Relaxed structures from a DFT study of CH3 adsorbed on Si-terminated tetragonal MoSi2(112) precovered with 19.4 Mo per nm²

They can include metastable forms and reference structures, such as a clean host or a free molecule. Learned potentials proposed many of the starting structures, and made any amorphous part.

A slab (CH3Mo48Si60), relaxed in rev-vdW-DF2 with the first 48 atoms held:
112
Lattice="12.8556 0 0 -3.222 9.6417 0 0 0 27.5" pbc="T T F"
Si 3.178 3.18 6
Si 9.606 3.18 6
Si -0.039 6.394 6
Si 6.389 6.394 6
Si 3.172 9.608 6
Si 9.6 9.608 6
Si 5.609 2.397 6.673
Si 12.036 2.397 6.673
Si 2.392 5.611 6.673
Si 8.82 5.611 6.673
Si -0.825 8.825 6.673
Si 5.603 8.825 6.673
Mo 1.581 1.583 7.321
Mo 8.009 1.583 7.321
Mo 4.793 4.797 7.321
Mo 11.22 4.797 7.321
Mo 1.576 8.011 7.321
Mo 8.004 8.011 7.321
Si 3.982 0.769 7.968
Si 10.41 0.769 7.968
Si 0.765 3.983 7.968
Si 7.193 3.983 7.968
Si 3.977 7.197 7.968
Si 10.404 7.197 7.968
Si 3.196 3.199 8.641
Si 9.624 3.199 8.641
Si -0.02 6.413 8.641
Si 6.407 6.413 8.641
Si 3.191 9.627 8.641
Si 9.619 9.627 8.641
Mo 5.597 2.385 9.289
Mo 12.024 2.385 9.289
Mo 2.38 5.599 9.289
Mo 8.808 5.599 9.289
Mo -0.836 8.813 9.289
Mo 5.591 8.813 9.289
Si 1.57 1.571 9.937
Si 7.997 1.571 9.937
Si 4.781 4.785 9.937
Si 11.209 4.785 9.937
Si 1.564 7.999 9.937
Si 7.992 7.999 9.937
Si 4 0.787 10.609
Si 10.428 0.787 10.609
Si 0.784 4.001 10.609
Si 7.212 4.001 10.609
Si 3.995 7.215 10.609
Si 10.423 7.215 10.609
Mo 3.192 3.192 11.304
Mo 9.61 3.187 11.256
Mo -0.033 6.411 11.282
Mo 6.399 6.39 11.276
Mo 3.18 9.612 11.274
Mo 9.605 9.617 11.274
Si 5.59 2.378 11.935
Si 12.026 2.391 11.908
Si 2.378 5.598 11.938
Si 8.802 5.589 11.905
Si -0.845 8.821 11.932
Si 5.595 8.8 11.889
Si 11.226 4.809 12.528
Si 1.577 1.599 12.58
Si 8.023 1.566 12.556
Si 4.811 4.807 12.592
Si 1.572 8.032 12.593
Si 8.018 7.996 12.571
Mo 3.995 0.809 13.23
Mo 10.451 0.78 13.168
Mo 0.78 4.012 13.229
Mo 7.217 3.975 13.233
Mo 4.008 7.214 13.204
Mo 10.412 7.235 13.218
Si 9.609 3.184 13.917
Si -0.018 6.42 13.937
Si 6.416 6.366 13.937
Si 3.189 9.62 13.945
Si 3.184 3.216 14.022
Si 9.566 9.591 13.964
Si 8.814 5.577 14.542
Si 5.774 8.795 14.477
Si 12.004 2.488 14.579
Si 5.716 2.411 14.686
Si 2.439 5.648 14.678
Si -0.872 8.915 14.664
Mo 8.204 1.477 15.138
Mo 11.206 4.894 15.077
Mo 1.497 1.653 15.165
Mo 4.869 4.873 15.242
Mo 8.031 7.867 15.239
Mo 1.502 8.107 15.197
Mo 3.931 7.74 15.935
Mo 10.752 0.725 15.977
Mo 4.01 0.991 16.039
Mo -2.366 7.218 16.038
Mo 7.513 3.781 16.097
Mo 0.7 4.071 16.115
Mo 10.395 3.078 16.619
Mo 6.37 0.741 16.694
Mo 0.129 6.483 16.705
Mo -2.868 9.58 16.694
Mo 3.044 3.402 16.796
Mo 6.321 6.325 16.762
Mo 5.816 8.857 17.034
Mo 8.73 5.633 17.078
Mo 2.683 5.918 17.181
Mo 5.397 3.124 17.328
Mo -0.393 8.834 17.3
Mo -0.182 2.232 17.474
C 0.951 7.147 18.686
H 2.069 7.06 18.898
H 0.874 8.251 18.965
H 0.452 6.596 19.499

A slab (CH3Mo48Si60), relaxed in rev-vdW-DF2 with the first 48 atoms held:
112
Lattice="12.8556 0 0 -3.222 9.6417 0 0 0 27.5" pbc="T T F"
Si 3.178 3.18 6
Si 9.606 3.18 6
Si -0.039 6.394 6
Si 6.389 6.394 6
Si 3.172 9.608 6
Si 9.6 9.608 6
Si 5.609 2.397 6.673
Si 12.036 2.397 6.673
Si 2.392 5.611 6.673
Si 8.82 5.611 6.673
Si -0.825 8.825 6.673
Si 5.603 8.825 6.673
Mo 1.581 1.583 7.321
Mo 8.009 1.583 7.321
Mo 4.793 4.797 7.321
Mo 11.22 4.797 7.321
Mo 1.576 8.011 7.321
Mo 8.004 8.011 7.321
Si 3.982 0.769 7.968
Si 10.41 0.769 7.968
Si 0.765 3.983 7.968
Si 7.193 3.983 7.968
Si 3.977 7.197 7.968
Si 10.404 7.197 7.968
Si 3.196 3.199 8.641
Si 9.624 3.199 8.641
Si -0.02 6.413 8.641
Si 6.407 6.413 8.641
Si 3.191 9.627 8.641
Si 9.619 9.627 8.641
Mo 5.597 2.385 9.289
Mo 12.024 2.385 9.289
Mo 2.38 5.599 9.289
Mo 8.808 5.599 9.289
Mo -0.836 8.813 9.289
Mo 5.591 8.813 9.289
Si 1.57 1.571 9.937
Si 7.997 1.571 9.937
Si 4.781 4.785 9.937
Si 11.209 4.785 9.937
Si 1.564 7.999 9.937
Si 7.992 7.999 9.937
Si 4 0.787 10.609
Si 10.428 0.787 10.609
Si 0.784 4.001 10.609
Si 7.212 4.001 10.609
Si 3.995 7.215 10.609
Si 10.423 7.215 10.609
Mo 3.194 3.191 11.265
Mo 9.606 3.181 11.268
Mo -0.027 6.41 11.287
Mo 6.399 6.405 11.266
Mo 3.18 9.611 11.272
Mo 9.608 9.62 11.282
Si 5.599 2.369 11.933
Si 12.013 2.382 11.91
Si 2.384 5.601 11.922
Si 8.792 5.585 11.943
Si -0.846 8.813 11.949
Si 5.596 8.807 11.915
Si 4.82 4.797 12.541
Si 1.582 1.607 12.56
Si 8.019 1.583 12.563
Si 11.2 4.81 12.561
Si 1.585 8.026 12.573
Si 8.025 8.011 12.587
Mo 10.444 0.785 13.246
Mo 0.758 4.022 13.151
Mo 7.217 3.98 13.222
Mo 4.011 7.205 13.237
Mo 10.429 7.207 13.207
Mo 3.996 0.796 13.26
Si 3.261 3.205 13.886
Si -0.03 6.429 13.936
Si 6.425 6.423 13.902
Si 3.216 9.592 13.895
Si 9.572 3.19 13.956
Si -3.217 9.625 13.999
Si -0.793 2.476 14.55
Si 2.521 5.647 14.633
Si 5.599 8.763 14.619
Si 5.607 2.308 14.741
Si 8.705 5.586 14.731
Si -0.728 8.918 14.698
Mo 8.065 1.525 15.149
Mo 1.619 1.782 15.126
Mo 4.936 4.786 15.098
Mo 11.118 4.824 15.165
Mo 1.698 8.044 15.197
Mo 8.03 8.02 15.214
Mo 0.678 4.397 15.863
Mo -2.305 7.312 15.922
Mo 10.58 0.795 15.958
Mo 7.244 3.91 16.148
Mo 3.859 0.906 16.234
Mo 4.059 7.102 16.206
Mo 3.009 3.812 16.536
Mo 0.55 0.076 16.584
Mo 6.328 0.282 16.552
Mo 6.708 6.339 16.638
Mo 9.742 3.248 16.71
Mo -0.636 2.5 17.063
Mo 5.497 8.887 17.091
Mo -0.168 8.192 17.188
Mo 5.155 2.881 17.254
Mo 1.709 6.311 17.257
Mo 9.287 5.664 17.374
Mo -0.92 5.827 17.644
C 10.239 5.797 19.37
H -1.546 5.996 19.689
H 9.716 6.705 19.73
H 9.928 4.931 19.972

A slab (CH3Mo48Si60), relaxed in rev-vdW-DF2 with the first 48 atoms held:
112
Lattice="12.8556 0 0 -3.222 9.6417 0 0 0 27.5" pbc="T T F"
Si 3.178 3.18 6
Si 9.606 3.18 6
Si -0.039 6.394 6
Si 6.389 6.394 6
Si 3.172 9.608 6
Si 9.6 9.608 6
Si 5.609 2.397 6.673
Si 12.036 2.397 6.673
Si 2.392 5.611 6.673
Si 8.82 5.611 6.673
Si -0.825 8.825 6.673
Si 5.603 8.825 6.673
Mo 1.581 1.583 7.321
Mo 8.009 1.583 7.321
Mo 4.793 4.797 7.321
Mo 11.22 4.797 7.321
Mo 1.576 8.011 7.321
Mo 8.004 8.011 7.321
Si 3.982 0.769 7.968
Si 10.41 0.769 7.968
Si 0.765 3.983 7.968
Si 7.193 3.983 7.968
Si 3.977 7.197 7.968
Si 10.404 7.197 7.968
Si 3.196 3.199 8.641
Si 9.624 3.199 8.641
Si -0.02 6.413 8.641
Si 6.407 6.413 8.641
Si 3.191 9.627 8.641
Si 9.619 9.627 8.641
Mo 5.597 2.385 9.289
Mo 12.024 2.385 9.289
Mo 2.38 5.599 9.289
Mo 8.808 5.599 9.289
Mo -0.836 8.813 9.289
Mo 5.591 8.813 9.289
Si 1.57 1.571 9.937
Si 7.997 1.571 9.937
Si 4.781 4.785 9.937
Si 11.209 4.785 9.937
Si 1.564 7.999 9.937
Si 7.992 7.999 9.937
Si 4 0.787 10.609
Si 10.428 0.787 10.609
Si 0.784 4.001 10.609
Si 7.212 4.001 10.609
Si 3.995 7.215 10.609
Si 10.423 7.215 10.609
Mo 3.182 3.187 11.256
Mo 9.62 3.192 11.304
Mo -0.029 6.39 11.276
Mo 6.395 6.411 11.282
Mo 3.178 9.617 11.274
Mo 9.607 9.612 11.273
Si 5.598 2.391 11.909
Si 12.018 2.379 11.935
Si 2.374 5.59 11.905
Si 8.806 5.598 11.939
Si -0.833 8.8 11.89
Si 5.583 8.822 11.931
Si 4.798 4.81 12.528
Si 1.595 1.567 12.555
Si 8.004 1.599 12.581
Si 11.239 4.807 12.592
Si 1.59 7.997 12.571
Si 8 8.033 12.593
Mo 4.024 0.781 13.168
Mo 10.424 0.809 13.229
Mo 0.789 3.976 13.234
Mo 7.208 4.012 13.23
Mo 3.984 7.236 13.218
Mo 10.435 7.214 13.205
Si 3.181 3.185 13.917
Si -0.013 6.368 13.936
Si 6.41 6.421 13.936
Si 9.618 9.62 13.944
Si 9.611 3.215 14.021
Si 3.138 9.591 13.967
Si 2.385 5.579 14.542
Si -0.656 8.796 14.478
Si 5.577 2.488 14.583
Si -0.711 2.413 14.685
Si 8.865 5.648 14.681
Si 5.557 8.916 14.661
Mo 1.776 1.48 15.136
Mo 4.777 4.896 15.077
Mo 7.925 1.65 15.168
Mo -1.56 4.876 15.242
Mo 1.6 7.869 15.24
Mo 7.93 8.109 15.197
Mo -2.499 7.736 15.934
Mo 4.315 0.728 15.978
Mo 10.44 0.996 16.035
Mo 4.06 7.223 16.036
Mo 1.084 3.782 16.097
Mo 7.129 4.074 16.115
Mo 3.961 3.083 16.617
Mo -0.057 0.741 16.689
Mo 6.553 6.486 16.703
Mo 3.546 9.582 16.698
Mo 9.473 3.408 16.791
Mo -0.108 6.323 16.762
Mo -0.615 8.856 17.036
Mo 2.305 5.633 17.077
Mo 9.105 5.929 17.186
Mo -1.029 3.123 17.33
Mo 6.028 8.845 17.293
Mo 6.239 2.232 17.471
C 7.374 7.159 18.681
H 8.491 7.073 18.897
H 7.297 8.264 18.955
H 6.874 6.612 19.496

A slab (CH3Mo48Si60), relaxed in rev-vdW-DF2 with the first 48 atoms held:
112
Lattice="12.8556 0 0 -3.222 9.6417 0 0 0 27.5" pbc="T T F"
Si 3.178 3.18 6
Si 9.606 3.18 6
Si -0.039 6.394 6
Si 6.389 6.394 6
Si 3.172 9.608 6
Si 9.6 9.608 6
Si 5.609 2.397 6.673
Si 12.036 2.397 6.673
Si 2.392 5.611 6.673
Si 8.82 5.611 6.673
Si -0.825 8.825 6.673
Si 5.603 8.825 6.673
Mo 1.581 1.583 7.321
Mo 8.009 1.583 7.321
Mo 4.793 4.797 7.321
Mo 11.22 4.797 7.321
Mo 1.576 8.011 7.321
Mo 8.004 8.011 7.321
Si 3.982 0.769 7.968
Si 10.41 0.769 7.968
Si 0.765 3.983 7.968
Si 7.193 3.983 7.968
Si 3.977 7.197 7.968
Si 10.404 7.197 7.968
Si 3.196 3.199 8.641
Si 9.624 3.199 8.641
Si -0.02 6.413 8.641
Si 6.407 6.413 8.641
Si 3.191 9.627 8.641
Si 9.619 9.627 8.641
Mo 5.597 2.385 9.289
Mo 12.024 2.385 9.289
Mo 2.38 5.599 9.289
Mo 8.808 5.599 9.289
Mo -0.836 8.813 9.289
Mo 5.591 8.813 9.289
Si 1.57 1.571 9.937
Si 7.997 1.571 9.937
Si 4.781 4.785 9.937
Si 11.209 4.785 9.937
Si 1.564 7.999 9.937
Si 7.992 7.999 9.937
Si 4 0.787 10.609
Si 10.428 0.787 10.609
Si 0.784 4.001 10.609
Si 7.212 4.001 10.609
Si 3.995 7.215 10.609
Si 10.423 7.215 10.609
Mo 3.184 3.186 11.287
Mo 9.612 3.188 11.27
Mo -0.025 6.405 11.293
Mo 6.388 6.402 11.261
Mo 3.186 9.6 11.277
Mo 9.606 9.625 11.274
Si 5.605 2.372 11.887
Si 12.016 2.392 11.935
Si 2.368 5.587 11.946
Si 8.803 5.606 11.905
Si -0.834 8.813 11.928
Si 5.582 8.798 11.913
Si 8.01 8.026 12.522
Si 1.578 1.607 12.592
Si 8.026 1.567 12.575
Si 4.807 4.775 12.57
Si 11.224 4.811 12.558
Si 1.594 8.021 12.589
Mo 4.018 0.787 13.202
Mo 10.428 0.803 13.227
Mo 7.229 3.998 13.164
Mo 3.997 7.182 13.244
Mo 10.411 7.242 13.226
Mo 0.773 4.019 13.252
Si 12.852 0.005 13.93
Si 3.201 3.177 13.945
Si 6.383 6.393 13.938
Si 3.205 9.569 13.946
Si 9.565 3.175 13.955
Si -0.022 6.434 14.006
Si 5.803 2.366 14.472
Si 8.78 5.713 14.55
Si 5.597 8.785 14.552
Si -0.812 8.868 14.618
Si 11.974 2.464 14.681
Si 2.465 5.616 14.736
Mo 11.13 4.915 15.108
Mo 8.003 8.118 15.076
Mo 8.055 1.44 15.237
Mo 1.508 1.653 15.215
Mo 4.992 4.67 15.168
Mo 1.596 8.09 15.226
Mo 3.96 1.355 15.932
Mo 7.604 3.945 15.976
Mo 10.477 0.759 16.067
Mo 0.743 4.13 16.085
Mo 4.284 6.992 16.085
Mo 10.307 7.266 16.159
Mo 10.157 3.157 16.645
Mo 7.235 6.287 16.621
Mo 0.134 0.007 16.722
Mo 3.131 3.907 16.737
Mo 3.08 9.532 16.745
Mo -0.139 6.48 16.835
Mo 5.893 2.396 17.028
Mo 5.485 8.823 17.089
Mo -0.389 8.942 17.057
Mo -0.339 2.243 17.353
Mo 2.195 6.288 17.372
Mo 9.519 5.439 17.515
C 3.206 4.646 18.836
H 4.264 4.714 19.135
H 2.735 5.572 19.3
H 2.719 3.822 19.385

A slab (CH3Mo48Si60), relaxed in rev-vdW-DF2 with the first 48 atoms held:
112
Lattice="12.8556 0 0 -3.222 9.6417 0 0 0 27.5" pbc="T T F"
Si 3.178 3.18 6
Si 9.606 3.18 6
Si -0.039 6.394 6
Si 6.389 6.394 6
Si 3.172 9.608 6
Si 9.6 9.608 6
Si 5.609 2.397 6.673
Si 12.036 2.397 6.673
Si 2.392 5.611 6.673
Si 8.82 5.611 6.673
Si -0.825 8.825 6.673
Si 5.603 8.825 6.673
Mo 1.581 1.583 7.321
Mo 8.009 1.583 7.321
Mo 4.793 4.797 7.321
Mo 11.22 4.797 7.321
Mo 1.576 8.011 7.321
Mo 8.004 8.011 7.321
Si 3.982 0.769 7.968
Si 10.41 0.769 7.968
Si 0.765 3.983 7.968
Si 7.193 3.983 7.968
Si 3.977 7.197 7.968
Si 10.404 7.197 7.968
Si 3.196 3.199 8.641
Si 9.624 3.199 8.641
Si -0.02 6.413 8.641
Si 6.407 6.413 8.641
Si 3.191 9.627 8.641
Si 9.619 9.627 8.641
Mo 5.597 2.385 9.289
Mo 12.024 2.385 9.289
Mo 2.38 5.599 9.289
Mo 8.808 5.599 9.289
Mo -0.836 8.813 9.289
Mo 5.591 8.813 9.289
Si 1.57 1.571 9.937
Si 7.997 1.571 9.937
Si 4.781 4.785 9.937
Si 11.209 4.785 9.937
Si 1.564 7.999 9.937
Si 7.992 7.999 9.937
Si 4 0.787 10.609
Si 10.428 0.787 10.609
Si 0.784 4.001 10.609
Si 7.212 4.001 10.609
Si 3.995 7.215 10.609
Si 10.423 7.215 10.609
Mo 3.185 3.182 11.271
Mo 9.61 3.188 11.268
Mo -0.026 6.408 11.293
Mo 6.393 6.402 11.272
Mo 3.184 9.606 11.278
Mo 9.604 9.623 11.279
Si 5.603 2.375 11.889
Si 12.014 2.39 11.932
Si 2.372 5.585 11.937
Si 8.804 5.605 11.913
Si -0.84 8.813 11.934
Si 5.584 8.803 11.91
Si 11.217 4.814 12.548
Si 8.011 8.026 12.542
Si 1.576 1.604 12.591
Si 8.027 1.571 12.575
Si 4.8 4.777 12.56
Si 1.596 8.027 12.579
Mo 4.013 0.79 13.208
Mo 10.427 0.8 13.228
Mo 0.778 4.018 13.238
Mo 7.23 3.998 13.183
Mo 3.994 7.187 13.229
Mo 10.409 7.243 13.232
Si 3.187 3.188 13.935
Si 6.373 6.405 13.927
Si 3.204 9.574 13.946
Si 9.617 9.639 13.94
Si 9.568 3.179 13.953
Si -0.005 6.439 13.988
Si 5.783 2.364 14.478
Si 5.59 8.798 14.546
Si 8.792 5.717 14.636
Si -0.792 8.872 14.641
Si 11.98 2.473 14.672
Si 2.451 5.603 14.698
Mo 4.967 4.681 15.143
Mo 11.168 4.914 15.08
Mo 7.978 8.109 15.121
Mo 8.053 1.447 15.233
Mo 1.5 1.68 15.217
Mo 1.634 8.061 15.212
Mo 3.954 1.336 15.941
Mo 7.548 3.915 15.972
Mo 10.49 0.765 16.068
Mo 0.762 4.13 16.097
Mo 4.284 6.997 16.07
Mo 10.338 7.277 16.134
Mo 10.187 3.161 16.627
Mo 0.178 0.032 16.686
Mo 3.13 3.972 16.711
Mo 7.08 6.251 16.663
Mo -0.173 6.517 16.803
Mo 3.066 9.528 16.76
Mo 5.855 2.412 17.038
Mo 5.449 8.87 17.087
Mo -0.374 8.97 17.102
Mo 2.181 6.338 17.338
Mo -0.338 2.253 17.384
Mo 9.455 5.448 17.437
C 7.721 6.338 18.809
H 7.726 7.398 19.107
H 6.868 5.821 19.285
H 8.624 5.905 19.344
